Calculated properties

transition-state theory with Eckart tunneling on CCSD(T)//ωB97X-D3(BJ) run on gas-phase reaction Si(CH3)3(N(CH3)2) + PH3 → CH3Si(CH3)2PH2 + HN(CH3)2 (remark: the same calculation in ωB97M-V missed its lab check on rates) finished: log10 of the high-pressure-limit rate constant (cm³ molecule⁻¹ s⁻¹) at 100 °C = -34.9, log10 of the high-pressure-limit rate constant (cm³ molecule⁻¹ s⁻¹) at 200 °C = -30.5, log10 of the high-pressure-limit rate constant (cm³ molecule⁻¹ s⁻¹) at 300 °C = -27.6, log10 of the high-pressure-limit rate constant (cm³ molecule⁻¹ s⁻¹) at 400 °C = -25.5
transition-state theory with Eckart tunneling on r2SCAN-D4//ωB97X-D3(BJ) run on gas-phase insertion pathway from NiCl2 + SiF2 to Ni(SiClF2)Cl (remark: the same calculation in ωB97M-V missed its lab check on rates; in ωB97M-V at 300 °C it's limited by collisions, so only an upper bound; needs a change of spin, so may be far slower; overstated, as the saddle lies below the reactants; may be far slower at low pressure) finished: base-10 logarithm of the bimolecular rate constant in cm³ molecule⁻¹ s⁻¹ for the triplet path at 100 °C in the high-pressure limit = -9.5, base-10 logarithm of the bimolecular rate constant in cm³ molecule⁻¹ s⁻¹ for the triplet path at 200 °C in the high-pressure limit = -9.4, base-10 logarithm of the bimolecular rate constant in cm³ molecule⁻¹ s⁻¹ for the triplet path at 300 °C in the high-pressure limit = -9.4, base-10 logarithm of the bimolecular rate constant in cm³ molecule⁻¹ s⁻¹ for the triplet path at 400 °C in the high-pressure limit = -9.3